r2SCAN meta-GGA run on orthorhombic BaCa₂S₃ (Immm, no. 71) finished: volume per atom = 26.6 Å³/atom
optPBE-vdW run on Zr2PSeS (P2/m) finished: volume per atom = 22.4 Å³/atom
mBEEF run on Cu3Au-type Mn₃Ge, +1% biaxial strain parallel to (001) finished: volume per atom = 12.2 Å³/atom
GGA-PBEsol run on monoclinic Mg₆SSe₂Te₃ (Pm, no. 6), +2.4% biaxial strain parallel to (100) (remark: without LO-TO splitting) finished: ω_max(Γ) = 316 cm-1
HSE06 hybrid DFT run on tetragonal Ta₃Cu (P4/mmm, no. 123) finished: Debye temperature derived from elastic moduli = 264.9 K
GGA-PBEsol run on orthorhombic WRuRhPt (Pmmm, no. 47) finished: electron-phonon resistivity at 300 K = 21.6 μΩ cm
GGA-PBEsol run on orthorhombic Ba₃CaTe₄ (Cmmm, no. 65) finished: formation energy = -1.70 eV per atom
r2SCAN+D3(BJ) run on monoclinic TeCl₃ (Cm, no. 8) (remark: without LO-TO splitting) finished: ω_max(Γ) = 322 cm-1
r2SCAN+D3(BJ) run on ZnBiI (Cmcm) (remark: without LO-TO splitting) finished: ω_max(Γ) = 191 cm-1
DFT-LDA run on tetragonal LaCoBN (P4/nmm, no. 129) finished: volume per atom = 12.2 Å³/atom
r2SCAN meta-GGA run on L12 TiPt₃ (Pm3̄m, no. 221), pressurized to 8 GPa finished: a-axis length = 3.883 Å, crystal density = 17.95 g/cm^3, average nearest-neighbor distance = 2.746 Å, smallest first-neighbour distance of platinum = 2.746 Å, longest Pt bond length in the first coordination shell = 2.746 Å, volumetric strain = -2.846 %; vs observed: TiPt3 (L1_2, Pm-3m) at ambient pressure: a = 3.89 Å
r2SCAN meta-GGA run on orthorhombic NaYSeTe (I2₁2₁2₁, no. 24), -0.8% biaxial strain parallel to (001) finished: longest Te bond length in the first coordination shell = 3.125 Å, ε_zz (z normal to the (001) plane) = 2.516 %
v2-sregTM run on monoclinic Li₂YBiTe₄ (P2/m, no. 10) (remark: doubtful) finished: conduction-band effective mass = 0.29 m_e
GGA-PBEsol run on K3RbIn2Sb2 (Pm) (remark: without LO-TO splitting) finished: ω_max(Γ) = 179 cm-1
HSE06 hybrid DFT run on LiH (R3m), -4.5% biaxial strain in the (0001) plane finished: theoretical lowest direct band-gap energy E_dir = 4.291 eV, total energy per atom referenced to zero strain = 12.62 meV/atom, avg. in-plane stress (+ = tension) = -6.119 GPa
HSE06 hybrid DFT run on orthorhombic Y₂Ag₂Ga (Cmmm, no. 65) finished: near-Fermi-level density of states (DOS, window half-width ≈ 0.2 eV) = 0.494 states/eV per atom, arithmetic mean of the Voigt and Reuss shear moduli = 25.33 GPa, modulus of elasticity (Hill average) = 67.65 GPa, Poisson's ratio (Hill) = 0.335, polycrystalline longitudinal sound velocity = 3.871 km/s, v_t (polycrystal) = 1.928 km/s